Calculated properties

B3LYP-D4/C-PCM gives the second transition state in the aqueous cleavage of the Al-N bond of Al(NH2)2(NH3)-NHAl(NH2)2(NH3) (a cluster model of AlN) by H2O2 (keeping its O-O bond) (3 further explicit waters, etchant at 1 mol/L, a path on which the metal first binds the new group; at this point: Al-N breaks) an Al–N distance to the leaving group of 2.925 Å and a magnitude of the imaginary vibrational frequency of 161 cm-1.
ωB97X-D3(BJ) gives the transition state of the gas-phase ligand exchange Rh(Me-amd)(CO)2 + Al(CH3)3 → Rh(CH3)(CO)2 + Al(Me-amd)(CH3)2 (singlet path, step 1 of 2; Me-amd: N,N'-dimethylacetamidinate) a r(Al–N) for the bond made in the reaction of 1.99 Å and a bond order (Mayer) of the Al–N bond formed on going from reactants to products of 0.46.
ωB97X-D3(BJ) gives the reactant complex of the gas-phase ligand exchange Hf(N(CH3)2)3Cp + Al(CH3)3 → Hf(N(CH3)2)2(CH3)Cp + Al(N(CH3)2)(CH3)2 (singlet spin state) a r(Al–N) for the bond made in the reaction of 2.03 Å and a bond order (Mayer) of the Al–N bond formed on going from reactants to products of 0.48.
B3LYP-D4/C-PCM predicts that Al(OH)2(H2O)-NHAl(OH)2(H2O) (solvent: water) (pre-attack state, target bond denoted by the dash) has an Al–N distance to the leaving group of 1.929 Å.
ωB97X-D3(BJ) predicts that the product complex of the gas-phase ligand exchange Sc(N(CH3)2)3 + Al(CH3)3 → Sc(N(CH3)2)2(CH3) + Al(N(CH3)2)(CH3)2 (singlet spin state) has a r(Al–N) for the bond made in the reaction of 1.96 Å and a bond order (Mayer) of the Al–N bond formed on going from reactants to products of 0.57.
ωB97X-D3(BJ) gives the product complex of the gas-phase ligand exchange Sn(N(CH3)2)4 + Al(CH3)3 → Sn(N(CH3)2)3(CH3) + Al(N(CH3)2)(CH3)2 (singlet spin state) a r(Al–N) for the bond made in the reaction of 1.91 Å and a bond order (Mayer) of the Al–N bond formed on going from reactants to products of 0.67.